Simulation summary

zirconium–silver neutral-atom pair in isolation, most stable electronic state found / scalar-relativistic r²SCAN / excitation energy from the lowest to the next electron configuration found at 0.3 Å 0.20 eV / excitation energy from the lowest to the next electron configuration found at 0.4 Å 0.04 eV / excitation energy from the lowest to the next electron configuration found at 0.45 Å 0.08 eV / excitation energy from the lowest to the next electron configuration found at 0.5 Å 0.27 eV / excitation energy from the lowest to the next electron configuration found at 0.6 Å 0.37 eV / excitation energy from the lowest to the next electron configuration found at 0.7 Å 0.24 eV
amorphous Ta₂O₅ with 4.7 OH per 100 Å² of surface, reaction O-H* + Ru(tmm)(CO)3 → O-Ru(CO)3(tmm·H)* (Ru(tmm)(CO)3 = tricarbonyl(trimethylenemethane)ruthenium) at a full inhibitor layer of butanethiol (bound by BuSH + OH* → C4H9S* + H2O; 3.1 per nm²), 1.27 nm² supercell, gas pressure 10 Pa / transition-state theory on optB88-vdW//r²SCAN+rVV10 (remark: not checked against measurements; one patch of a glass that a learned potential made; the slab has a lower form; with estimated vibrations) / Arrhenius activation energy of the surface reaction starting from the adsorbed state at 250 °C 1.55 eV / log10 k_fwd (k_fwd in s⁻¹, adsorbed reactant) at 250 °C -2.3 / common logarithm of the rate coefficient for the reverse process (per second) at 250 °C -0.2 / log₁₀ of the forward reaction rate per surface site (s⁻¹) at 250 °C, back reaction ignored -8.6
Ti-doped Cu(100) (one substitutional dopant, site 5.4 Å below the surface) / rev-vdW-DF2 (remark: this method missed its lab check on pure metals) / substitution energy of Ti for Cu relative to bulk Ti and bulk Cu 0.07 eV
Ru(0001) surface with a 1/4 ML p(2×2) oxygen adlayer in hcp hollow sites, surface Ru atom (bonded to 9 Ru, and to O of the adsorbate; 1.1 Å below the adsorbate-free surface's top heavy atom) beside intact adsorbed MoOCl4, coverage 0.99 × 10¹⁴ cm⁻² / PBEsol ΔSCF on r²SCAN+rVV10 geometries (remark: its lab check passed, but had no case like this; at best metastable, as a reacted form is lower) / BE(Ru 3d5/2) relative to the Fermi edge with single-line experimental calibration 279.72 eV / EB(Ru 3d5/2) − EB(substrate Ru 3d5/2) -0.27 eV
amorphous SiO₂ slab with an areal density of 4.1 OH per nm², etch step (*O)3Si(OH) + SF4(g) → (*O)3SiF + SF3(OH)(g) (SF4 replacing OH), Si site with initial Si–O bond lengths of 1.59, 1.61, 1.64 and 1.65 Å, cell area 1.45 nm² / RPBE//r²SCAN+rVV10 (remark: not checked against measurements; one patch of a glass that a learned potential made; one site of one small amorphous model; the surface is metastable, as it has a lower form) / initial-state adsorption energy E_ads (negative values indicate binding) -0.04 eV / ΔEr from isolated reactants to desorbed products -0.43 eV / ΔE (separated reactants → separated products, best site) -0.58 eV / ΔE from separated reactants to adsorbed products, prior to desorption 0.01 eV
hydrogen–osmium neutral-atom pair in isolation, lowest-energy state found, with respect to the isolated atoms / scalar-relativistic LDA (remark: not checked against measurements) / pair potential V(r) at r = 0.3 Å 508.2 eV / pair potential V(r) at r = 0.35 Å 349.3 eV / pair potential V(r) at r = 0.4 Å 247.5 eV
reconstructed, initially clean β-Si₃N₄(0001) slab with 3 F substituted for each of 2.0 N atoms per nm², reaction N(surface) + 3/2 F2(g) → 3 F(surface) + 1/2 N2(g), A = 1.50 nm² per surface cell / HSE06//r²SCAN+rVV10 (remark: not checked against measurements; a rebuilt layer, which a real surface needn't reach; its edge-sharing tetrahedra may be unusually reactive) / integral reaction energy at this coverage, averaged from zero coverage -16.62 eV
gas-phase electron-impact dissociative ionization MgHCl + e⁻ → H⁺ + MgCl + 2e⁻ / PBE0-D3(BJ)//ωB97X-D3(BJ) (remark: not checked against measurements) / thermochemical threshold at 0 K 16.39 eV
clean NiAl(110), F atom (bonded to Al and Ni of the surface; one of 2 alike) of reacted SF4 (split into S (on Al and Ni), 2 × F (on Al and Ni) and 2 × F (on Al)), coverage 1.08 × 10¹⁴ cm⁻² / RPBE ΔSCF on r²SCAN+rVV10 geometries (remark: its lab check passed, but had no case like this; other products may be lower) / BE(F 1s) relative to the Fermi edge with single-line experimental calibration 684.13 eV
amorphous In-Ga-Zn oxide (In:Ga:Zn = 4:2:3), O atom (neighbours Zn at 1.99 Å (which has 4 O), Zn at 2.00 Å (4 O), In at 2.10 Å (4 O), In at 2.21 Å (4 O); 2.78 Å from the defect) at an O vacancy (charge +1; the missing O was bonded to 2 In and 1 Zn; nearest metals In at 2.0 Å, Zn at 2.1 Å, In at 2.2 Å, Ga at 3.5 Å and In at 3.5 Å) / LAK on r²SCAN geometries (remark: not checked against measurements; a learned potential made the glass; it may ionize in a larger cell; this form is never the stable one in HSE06) / ¹⁷O a_iso -145 MHz / principal ¹⁷O HFCC (smallest in magnitude) -129 MHz / intermediate-magnitude principal component of the oxygen-17 hyperfine interaction -129 MHz / ¹⁷O hyperfine principal value (largest in magnitude) -176 MHz
Ti–N bond-breaking step in wet etching of surface-oxidized titanium nitride by aqueous HF with H₃O⁺ (Ti(OH)₃-NH₂ cluster), extra explicit H2O: 3, etchant: 1 mol/L, preassociated, pathway: metal binds incoming ligand first / ωB97M-V/SMD//B3LYP-D4 (remark: this method missed its lab check; the change with temperature is unreliable; the metal has fewer neighbors than in many solids, so may react far more easily than its film; the metal may hold too few waters; ωB97M-V's barriers on metals are below measured ones) / largest free energy barrier at 80 °C measured from the reactants or any preceding minimum 43.7 kJ/mol / log10 k (Eyring, per bond, k in s⁻¹, 80 °C, 1 M preassociated etchant) 6.4
titanium disilicide (space group No. 70), Clᵢ diffusion, at the energy minimum Cl displaces one Si atom and sits on its lattice site / RPBE on rescaled r²SCAN geometries (remark: not checked against measurements) / migration barrier for 3D diffusion without ZPE correction 1.42 eV / 3D diffusion barrier with r2SCAN zero-point correction 1.41 eV
the gas-phase dissociative ionization e⁻ + InH3(OH2) → InH3 + H2O⁺ + 2 e⁻ / r²SCAN-D4//ωB97X-D3(BJ) (remark: not checked against measurements) / thermochemical threshold at 0 K 12.82 eV
ZrCl₄ on the unhydroxylated clean wz-ZnO(101̄0) surface, adsorbed as the whole molecule, 0.75 per square nanometre / RPBE-D3//r²SCAN+rVV10 (remark: not checked against measurements) / E_ads (negative for stable adsorption) -3.49 eV
SiMe2Cl2 adsorbed on amorphous HfO2 with 6.7 OH per nm², coverage 0.84 per nm², intact / ωB97M-V//r²SCAN+rVV10 (remark: not checked against measurements; one small patch, and a learned potential made the glass; at best metastable, as a reacted form is lower in r2SCAN+rVV10; a bond of the surface opens) / E_ads (negative for stable adsorption) -1.10 eV
BBr + Cl⁻ channel of DEA to gaseous BClBr / ωB97M-V//ωB97X-D3(BJ) (remark: not checked against measurements) / thermochemical threshold at 0 K -0.10 eV